Task: estimate the r2SCAN+rVV10 result for CuBr<sub>2</sub> (No. 12).
Answer: hole mass (along b) 0.35 m_e and hole mass (at 5° from the normal to the ab plane) 24 m_e

Q: What does DFT-r2SCAN give for CaRuO4 (I41/amd)?
A: The hole mass (in the ab plane) is 4.6 m_e and the hole mass (along c) is 5.1 m_e.

Q: What does r2SCAN+rVV10 give for NaTl<sub>2</sub>PaTe<sub>4</sub> (No. 10)?
A: The hole mass (at 2° from the normal to the ab plane) is 0.39 m_e, the hole mass (along b) is 1.2 m_e and the hole mass (at 2° from a) is 1.5 m_e.

Task: estimate the r2SCAN+rVV10 result for BaCaHgSb<sub>2</sub> (No. 36).
Answer: hole mass (along a) 0.15 m_e, hole mass (along b) 0.38 m_e and hole mass (along c) 0.48 m_e

Q: What does r2SCAN+rVV10 give for RbK3Cu2P2 (Pm)?
A: The hole mass (along b) is 3.1 m_e, the hole mass (at 4° from [101]) is 3.3 m_e and the hole mass (at 7° from [10−1]) is 7.5 m_e.

Task: estimate the r2SCAN+rVV10 result for Ba<sub>2</sub>SrCaS<sub>4</sub> (No. 10).
Answer: hole mass (at 11° from [10−1]) 0.96 m_e and hole mass (across that direction) 1.0 m_e

Q: What does DFT-r2SCAN give for Cs<sub>2</sub>Be<sub>3</sub>S<sub>4</sub> (No. 72)?
A: The hole mass (along a) is 1.2 m_e, the hole mass (along b) is 1.6 m_e and the hole mass (along c) is 9.1 m_e.

Task: estimate the DFT-r2SCAN result for WTeO<sub>6</sub> (No. 14).
Answer: hole mass (along b) 2.7 m_e, hole mass (at 3° from the normal to the bc plane) 3.4 m_e and hole mass (at 3° from c) 4.2 m_e

Task: estimate the DFT-r2SCAN result for La<sub>2</sub>CuScSe<sub>5</sub> (No. 36).
Answer: hole mass (along a) 0.31 m_e, hole mass (along c) 1.1 m_e and hole mass (along b) 2.1 m_e

Q: What does r2SCAN+U give for CsCrF<sub>3</sub> (No. 140)?
A: The hole mass (in the ab plane) is 6.1 m_e and the hole mass (along c) is 40 m_e.

Task: estimate the DFT-r2SCAN result for Ta<sub>2</sub>CoIrGe<sub>2</sub> (No. 6).
Answer: hole mass (along b) 0.88 m_e, hole mass (along a) 0.93 m_e and hole mass (normal to the ab plane) 7.5 m_e

Q: What does r2SCAN+rVV10 give for Cs<sub>2</sub>GeSe<sub>2</sub>S (No. 12)?
A: The hole mass (along b) is 1.3 m_e, the hole mass (at 8° from the normal to the ab plane) is 2.9 m_e and the hole mass (at 8° from a) is 5.7 m_e.

Task: estimate the r2SCAN+rVV10 result for C<sub>15</sub>H<sub>16</sub>N<sub>2</sub>O<sub>3</sub>S (No. 2).
Answer: hole mass (at 4° from b) 20 m_e and hole mass (at 3° from [1−11]) 33 m_e

Task: estimate the r2SCAN+rVV10 result for TlAuCl<sub>2</sub>F<sub>2</sub> (No. 15).
Answer: hole mass (at 5° from [10−1]) 0.93 m_e, hole mass (along b) 1.7 m_e and hole mass (at 17° from [101]) 3.8 m_e

Task: estimate the DFT-r2SCAN result for Sc<sub>2</sub>Ti<sub>2</sub>O<sub>5</sub>S<sub>2</sub> (No. 139).
Answer: hole mass (in the ab plane) 0.52 m_e

Q: What does DFT-r2SCAN give for Ag<sub>4</sub>MnGe<sub>2</sub>S<sub>7</sub> (No. 9)?
A: The hole mass (at 4° from c) is 1.8 m_e, the hole mass (along b) is 2.5 m_e and the hole mass (at 4° from the normal to the bc plane) is 6.2 m_e.

Q: What does r2SCAN+rVV10 give for K<sub>2</sub>Li<sub>2</sub>TiSe<sub>4</sub> (No. 121)?
A: The hole mass (in the ab plane) is 1.8 m_e.

Task: estimate the DFT-r2SCAN result for Ba3HfNb4O15 (P4bm).
Answer: hole mass (along c) 0.27 m_e

Task: estimate the DFT-r2SCAN result for CaTiF<sub>6</sub> (No. 148).
Answer: hole mass (in the ab plane) 12 m_e and hole mass (along c) 12 m_e

Q: What does r2SCAN+rVV10 give for C<sub>6</sub>H<sub>11</sub>N<sub>2</sub>O<sub>4</sub>P (No. 2)?
A: The hole mass (along a) is 4.3 m_e.

Task: estimate the DFT-r2SCAN result for KTaSiO<sub>5</sub> (No. 15).
Answer: hole mass (at 18° from the normal to the bc plane) 1.9 m_e, hole mass (at 18° from c) 4.5 m_e and hole mass (along b) 6.5 m_e

Q: What does r2SCAN+U give for Mn<sub>2</sub>V<sub>3</sub>Sb(PO<sub>4</sub>)<sub>6</sub> (No. 1)?
A: The hole mass (at 2° from c) is 22 m_e.

Q: What does DFT-r2SCAN give for Ag<sub>2</sub>PdF<sub>5</sub> (No. 71)?
A: The hole mass (along a) is 0.17 m_e and the hole mass (along b) is 11 m_e.

Q: What does DFT-r2SCAN give for Li3BiS3 (R-3)?
A: The hole mass (in the ab plane) is 1.4 m_e and the hole mass (along c) is 1.2 m_e.